DFT results

Ga4N3 (C2/m), carriers: holes, per-atom: 0.05 by DFT (PBEsol) => superconducting transition temperature at a doping of 0.05 holes per atom 4.3 K, superconducting critical temperature Tc at a hole doping of 0.05 per atom (anisotropic theory) 4.2 K, λep (hole-doped, 0.05 h⁺/atom) 0.57, ħω_log at a doping level of 0.05 holes per atom 20.8 meV